{"formula": "hydroxylated (-111) face of monoclinic-phase HfO2 bearing 2.3 terminal and 2.3 bridging OH groups per square nanometer", "case": "Al atom (in C2H6Al; bonded to 2 C, and to 2 O of the surface) of the adsorbed product of the step O-H* + AlMe3 → O-AlMe2* + CH4, adsorbed at a surface density of 0.76 × 10¹⁴ per cm²", "xc": "r2SCAN on r2SCAN+rVV10 geometries", "remark": "the product may have lower forms", "Bader charge on Al in the ground state [e]": 2.38, "Al Bader charge (core-hole state, incl. hole charge) [e]": 2.61, "number of electrons gained by the adsorbate on core-hole formation from Bader analysis, which overestimates the charge transfer": 0.28}
{"formula": "amorphous mixed oxide of indium, gallium and zinc in the atomic proportions 1:4:1", "case": "O atom (bonded to 1 In and 2 Ga; 3.75 Å from the defect) at interstitial H (charge -1; as a hydroxyl; nearest metals Ga at 2.5 Å, Zn at 2.5 Å, Ga at 2.5 Å, Ga at 2.5 Å and Ga at 2.7 Å)", "xc": "r²SCAN", "remark": "such values missed their lab check; a learned potential made the glass; metals trap two of the electrons, and in HSE06 such forms are almost never as stable as charge +1; includes a lasting rearrangement of the glass", "oxygen-17 quadrupolar coupling C_Q [MHz]": 5.97, "EFG asymmetry parameter η": 0.12}
{"formula": "Ti diffusion along the Σ7 (21-30)[0001] symmetric tilt grain boundary in hcp Ru", "xc": "PBEsol", "remark": "the same calculation in r2SCAN missed its lab check", "Ti_Ru–V_Ru pair migration barrier along [0001] [eV]": 1.95, "Ti_Ru–V_Ru pair migration barrier along [4-510] [eV]": 2.64}
{"formula": "interfacial Si dangling bond with two Si and one Ge neighbours at SiO2 on Si0.5Ge0.5(001) coherently strained to Si", "case": "0.8 Å into the Si0.5Ge0.5 from interface 2, total charge +1, reaction: Si-H + H on an anion → bare Si + H2", "xc": "r²SCAN", "remark": "one path at one site in one model; the reactants have a lower arrangement; the same calculation in HSE06 missed its lab check", "forward activation energy [eV]": 0.16, "energy difference between final and initial states, E_f − Ei [eV]": -0.21}